Formula, Symmetry, Case, Method, Remark, Formation enthalpy [eV]
SnCu3, P63/mmc, "neutral interstitial H atom, in the copper-rich limit, using a cell of 24 atoms", r²SCAN+SOC, doubtful: it includes the strain energy of another functional's geometry, 0.9